Calculated properties

| Compound | Space group | Method | Remark | E_f [eV/atom] |
|---|---|---|---|---|
| Sc₃MgO | #221 | optB88-vdW | doubtful: it includes the strain energy of another functional's geometry | -1.40 |
| MoBa₃Se₆ | #12 | DFT (r2SCAN) | doubtful: it includes the strain energy of another functional's geometry | -1.35 |
| La₈AsP₃Sb₄ | #139 | DFT-LDA | doubtful: it includes the strain energy of another functional's geometry | -1.29 |
| CuCoAs | #216 | r²SCAN+rVV10 | doubtful: it includes the strain energy of another functional's geometry | 0.12 |
| C₄H₅N₃Se | #2 | HSE06+D3(BJ) | - | 0.03 |
| In₂Os | #70 | DFT (r2SCAN) | - | 0.29 |
| TiZnN₂ | #33 | rSCAN | doubtful: it includes the strain energy of another functional's geometry | -1.10 |
| MgHf3N | Pm-3m | MS0 | - | -0.66 |
| Al₃NiIn₃Ge₂ | #189 | DFT (PBEsol) | - | -0.07 |
| GaMoNb₄ | #124 | vdW-DF-cx | doubtful: it includes the strain energy of another functional's geometry | 0.09 |
| Ga₂Y₂Ge₂N | #139 | DFT (r2SCAN) | - | -0.59 |
| FeY₂BiO₆ | #146 | r²SCAN+rVV10 | not the ground state | -2.63 |
| La₂PBr₂ | #164 | r²SCAN+D3(BJ) | - | -2.21 |
| C₂H₈ClNOSn | #2 | PBEsol+D3(BJ) | doubtful: it includes the strain energy of another functional's geometry | -0.23 |
| Ag₄CdAs₂ | #166 | DFT (PBEsol) | - | 0.09 |
| Co6Pd2Sn3Sb | Pmm2 | DFT (PBEsol) | - | 0.02 |
| C₈H₆Te₂ | #14 | r²SCAN+D4 | - | 0.18 |
| CuSrSb | #129 | DFT (r2SCAN) | - | -0.74 |
| CoMgGe | P4/nmm | DFT (PBEsol) | - | -0.33 |
| C14H12N2Se4 | P-1 | HSE06+D3(BJ) | doubtful: it includes the strain energy of another functional's geometry | 0.09 |
| GaRh₃Ge₂ | #191 | hybrid DFT (HSE06) | doubtful: it includes the strain energy of another functional's geometry | -0.66 |
| Pt₆Ti₂B | #225 | DFT (r2SCAN) | - | -0.64 |
| Ir₃Ti₅ | #229 | vdW-DF | doubtful: it includes the strain energy of another functional's geometry | -0.76 |
| Al₄Pt₅PdCe₂ | #65 | hybrid DFT (HSE06) | doubtful | -1.33 |